compound	space group	theory	heat of formation [eV per atom]	lab value
Th(HF)(HNO3)15(XeF2)14(NO3)XeF3	Cm	r2SCAN+D4	-0.67	-
Hf$_{5}$Sc$_{5}$Si$_{6}$	Amm2	r2SCAN	-0.79	-
rhombohedral MoS$_{2}$	-	r2SCAN+rVV10	-0.99	MoS2 (molybdenite, C7, P63/mmc): formation enthalpy = -276.1 kJ/mol (298.15 K)
B$_{3}$Ir$_{7}$Sn$_{4}$	P6$_{3}$/m	r2SCAN	-0.30	-
O$_{56}$TaTi$_{8}$V$_{15}$	R3	r2SCAN	-2.77	-
AuO$_{6}$Sc$_{3}$	P$\bar{1}$	r2SCAN	-2.92	-
As$_{2}$Zn$_{3}$	P4$_{2}$/nmc	r2SCAN	-0.22	formation enthalpy = -136 kJ/mol
Li$_{3}$MnN$_{3}$Sr	R$\bar{3}$	r2SCAN	-0.76	-
GeIO$_{6}$Rb	P312	r2SCAN	-1.15	-
NiRh$_{2}$Te$_{2}$	Ibam	r2SCAN	-0.28	-
Cs2Pd2Cd	R-3m	r2SCAN+rVV10	-0.18	-
HfNZr	Pmn2$_{1}$	r2SCAN	-1.37	-
AgCl$_{48}$Cs$_{8}$K$_{8}$Pb$_{15}$	P1	r2SCAN+rVV10	-1.76	-
AsRuTe	P2$_{1}$/c	r2SCAN+rVV10	-0.49	-
AgIn3As2Se2	P-4m2	r2SCAN	-0.46	-
ordered Mg$_{0.0625}$Cd$_{0.4375}$Zn$_{0.5}$Se$_{0.5}$S$_{0.5}$	P1	r2SCAN	-0.84	-
CoSc$_{2}$Sn$_{6}$	Cmmm	r2SCAN+rVV10	-0.34	-
GeLa$_{2}$S	R$\bar{3}$m	r2SCAN	-1.71	-
Ge$_{2}$SSb$_{2}$Te$_{4}$	P$\bar{3}$m1	HSE06+D3	-0.11	-
Al$_{3}$IrZr$_{2}$	P6$_{3}$/mmc	PBEsol	-0.75	-
Hf3TaN2	Cmcm	r2SCAN	-1.26	-
LuPd2Cu	Pnma	r2SCAN	-0.64	-
Ag$_{2}$BaS$_{4}$Sn	I222	HSE06	-0.90	-
O$_{6}$SbTiTl	P312	r2SCAN	-1.91	-